ScAl3C3 [P63/mmc, no. 194], p-type transport by r2SCAN + SOC (remark: The undoped crystal's own electrons and holes change the coefficient by 10 μV/K or more up to 10¹⁹ per cm³ at 600 K and up to 10²⁰ at 900 K, and the second set's often at heavier doping and lower temperature too. Those values, of which some even have their sign reversed, hang on the gap, and on giving electrons and holes the same relaxation time. r2SCAN usually makes a gap too narrow. HSE06 gives these bands a gap of 0.74 eV) -> Seebeck coefficient at 600 K and a carrier concentration of 1e+18 cm⁻³ 19 μV/K, Seebeck coefficient at 600 K and a carrier concentration of 1e+21 cm⁻³ 59 μV/K
tetragonal PbTiO3 [P4mm], Nb on Ti's site, in the growth that favours it most by r2SCAN with HSE06 band edges (remark: further charges may be stable) -> formation energy ΔEf with the Fermi level at the center of the bandgap -0.26 eV
CaPtSi [P21/c, no. 14] by DFT (r2SCAN) -> EFG Vzz (Pt) 33.8 ×10²¹ V/m², (Vxx − Vyy)/Vzz at the Pt site 0.13
Mn3SbTe3 [P63/m, no. 176] by r2SCAN + SOC -> orbital moment of Mn for c-axis magnetisation 0.041 μ_B, orbital moment of Sb for c-axis magnetisation 0.053 μ_B, orbital moment of Te for c-axis magnetisation 0.013 μ_B, manganese orbital moment m_orb for S ∥ a 0.045 μ_B, antimony orbital moment m_orb for S ∥ a 0.018 μ_B, tellurium orbital moment m_orb for S ∥ a 0.005 μ_B
Hf18.18N18.18O45.45Si18.18 glass, Se dopant on an O site by hybrid DFT (HSE06) (remark: this method missed its lab check in oxides; a learned potential made the glass; often inside a band) -> standard deviation of the site distribution of vertical levels for the +1 to +2 transition, referenced to the valence band top 0.28 eV
AuVS2 [P63/mmc, no. 194] by hybrid DFT (HSE06) -> largest magnitude of the magnetisation integrated over one V-centred atomic sphere 1.32 μ_B
Ti3Ru2Au [P4/mmm, no. 123] by DFT (r2SCAN) -> EFG Vzz (Au) -2.56 ×10²¹ V/m², (Vxx − Vyy)/Vzz at the Au site 0.00
Mg2Ir2AgZn5 [P4/mbm, no. 127] by DFT (r2SCAN) -> absolute value of the nuclear quadrupole coupling constant of iridium 211 MHz, highest Ir NQR frequency 108 MHz, EFG Vzz (Ag) -1.28 ×10²¹ V/m²
V(110) contact to Bi4Ge3O12(110) by r2SCAN+rVV10 with HSE06 band edges (remark: this method failed a lab check: a barrier's change between two metals on one substrate) -> Schottky barrier height for electrons 1.49 eV
AlGaN2(10-10) contacted by V3Ir by DFT (r2SCAN) -> interfacial energy 2.22 J/m2
titanium disulfide [R-3m, no. 166], native S interstitial by hybrid DFT (HSE06) -> transition level ε(0/2+) measured from the VBM 0.39 eV, transition level ε(0/2+) measured down from the CBM 0.26 eV
Ruddlesden-Popper Sr2HfO4, antisite Hf on the Sr sublattice by r2SCAN with HSE06 band edges (remark: further charges may be stable; The perfect crystal gains by a distortion that a defect or a carrier set off in another calculation, so it is probably unstable at 0 K, and these numbers are for the undistorted form; From another starting structure this defect rearranged the whole cell, so a lower form exists, its energies are upper limits, and its levels may be wrong) -> zero-phonon line for hole capture in charge state +1 4.37 eV, Franck–Condon relaxation energy on hole trapping by the +1 charge state 1.39 eV, ⟨ħω⟩ (h⁺ capture, initial q = +1) 45 meV, Huang–Rhys factor (lower bound) for hole capture in the +1 charge state 30.5, classical activation barrier to radiationless hole capture at a centre of charge +1 1.61 eV, emission maximum assuming radiative hole capture by a center of charge +1 2.99 eV
BaGa2Si2O8 [C2/c, no. 15], Mg dopant on a Ga site, Wyckoff position 8f (0.13, 0.43, 0.89), at the chemical potential limit most favorable to the defect by r2SCAN with HSE06 band edges (remark: further charges may be stable) -> formation energy ΔEf with the Fermi level at the center of the bandgap 0.81 eV
double perovskite Sr2CeIrO6, 193Ir Mössbauer resonance by DFT (r2SCAN) -> quadrupolar splitting for Ir -3.84 mm/s, EFG Vzz (Ir) -24.9 ×10²¹ V/m², (Vxx − Vyy)/Vzz at the Ir site 0.09
Cs8Ag2HgO [P-1, no. 2] by DFT (r2SCAN) -> EFG Vzz (Hg) 32.2 ×10²¹ V/m², (Vxx − Vyy)/Vzz at the Hg site 0.59, absolute value of the nuclear quadrupole coupling constant of mercury 301 MHz, highest Hg NQR frequency 159 MHz
Ca3Ir2Cu2Si4 [Immm, no. 71] by DFT (r2SCAN) -> EFG Vzz (Ir) 14.8 ×10²¹ V/m², (Vxx − Vyy)/Vzz at the Ir site 0.02, absolute value of the nuclear quadrupole coupling constant of iridium 291 MHz, highest Ir NQR frequency 146 MHz
cobalt trifluoride [P3121, no. 152] by hybrid DFT (HSE06) -> calculated smallest direct gap 4.30 eV
Ce3Ru2Au2Si4 [Immm, no. 71] by DFT (r2SCAN) -> EFG Vzz (Au) 38.6 ×10²¹ V/m², (Vxx − Vyy)/Vzz at the Au site 0.15
MnOF2 [P-1, no. 2] by r2SCAN+U+rVV10 -> EFG Vzz (Mn) 5.16 ×10²¹ V/m², (Vxx − Vyy)/Vzz at the Mn site 0.04, absolute value of the nuclear quadrupole coupling constant of manganese 41.2 MHz, highest Mn NQR frequency 12.3 MHz, EFG Vzz (O) 14.3 ×10²¹ V/m², (Vxx − Vyy)/Vzz at the O site 0.04
Ba8In8O19 [Cm, no. 8], C dopant on an O site, 4b (0.28, 0.39, 0.22) by r2SCAN with HSE06 band edges -> transition level ε(3+/4+) measured from the VBM 0.46 eV
Na3IrCl7 [Cm] by r2SCAN+rVV10 -> absolute local spin moment on Ir including SOC 0.08 μ_B, total spin mag. moment incl. SO coupling 0.16 μB per formula unit
La3MnFe8 [R3m, no. 160] by r2SCAN + SOC -> orbital moment of Mn for c-axis magnetisation -0.005 μ_B, manganese orbital moment m_orb for S ∥ a 0.000 μ_B
CoRh3Zn2 [P4/mmm] by r2SCAN + SOC -> magnetocrystalline anisotropy K 0.24 MJ/m³, MAE 0.12 meV per magnetic atom, magnetocrystalline anisotropy field μ₀H_A 1.0 T, hardness parameter κ 0.93, upper bound on (BH)_max 69 kJ/m³
I41md TaP(001) on Pm-3m LaCd(110) by r2SCAN+rVV10 (remark: the work of separation and contact potential missed their lab checks) -> W_sep 2.17 J/m2, contact potential 1.16 eV